Simulation summary

formula & space group & system & method & remark & result \\
\hline
cubic trinickel aluminide (Ni$_{3}$Al) & Pm-3m & aluminum atoms randomly occupying nickel lattice sites, orientational average without atomic motion, starting from ferromagnetic order, defects on 16% of nickel positions or 12.0 out of 100 sites in the crystal & PBEsol + Kubo-Greenwood & spin-orbit coupling, which is left out, would probably raise it; any ferromagnetism of this host is weak, and may not be real & residual resistivity ρ_↑ of the spin channel parallel to the initial magnetic moments 290 μΩ cm; ρ$_{0}$↓ (↓ = spin antiparallel to the starting moments) 290 μΩ cm \\
orthorhombic titanium monosilicide (TiSi) & Pnma & random distribution of silicon vacancies, orientational average without atomic motion, starting from ferromagnetic order, defects on 24% of silicon positions or 12.0 out of 100 sites in the crystal & r2SCAN + Kubo-Greenwood on PBEsol geometries & may be somewhat high, as the method gives the perfect crystal a resistivity too; the host has few or slow carriers, so it may be off severalfold; some moments ended antiparallel, which may not be the lowest order; the lattice partly rebuilt itself on relaxing; a cell changed shape, which a film might not allow; not fully relaxed; this functional tends to overestimate metals' moments; relaxed without spin & residual resistivity ρ_↑ of the spin channel parallel to the initial magnetic moments 380 μΩ cm; ρ$_{0}$↓ (↓ = spin antiparallel to the starting moments) 400 μΩ cm \\
amorphous Co$_{35}$Al$_{65}$ (a-Co$_{35}$Al$_{65}$) & - & liquid-quenched, ferromagnetic initialisation, clamped nuclei & LDA + Kubo-Greenwood on PBEsol geometries & the same calculation in PBEsol missed its lab check on glasses; a learned potential made the glass & single-channel residual resistivity for spin along the starting moments 390 μΩ cm; residual resistivity of the antiparallel spin channel taken alone 390 μΩ cm \\
tetragonal titanium trialuminide (Al$_{3}$Ti) & I4/mmm & titanium atoms randomly occupying aluminum lattice sites, D022 structure, 3.1 per 100 lattice sites (4% of the Al sites), ferromagnetic starting moments, static lattice, direction-averaged & r2SCAN + Kubo-Greenwood on PBEsol geometries & this functional tends to overestimate metals' moments; relaxed without spin & residual resistivity ρ_↑ of the spin channel parallel to the initial magnetic moments 140 μΩ cm; ρ$_{0}$↓ (↓ = spin antiparallel to the starting moments) 140 μΩ cm \\
amorphous Co$_{65}$Ta$_{35}$ (a-Co$_{65}$Ta$_{35}$) & - & liquid-quenched, ferromagnetic initialisation, clamped nuclei & LDA + Kubo-Greenwood on PBEsol geometries & the same calculation in PBEsol missed its lab check on glasses; from only two cells; a learned potential made the glass & single-channel residual resistivity for spin along the starting moments 290 μΩ cm; residual resistivity of the antiparallel spin channel taken alone 290 μΩ cm \\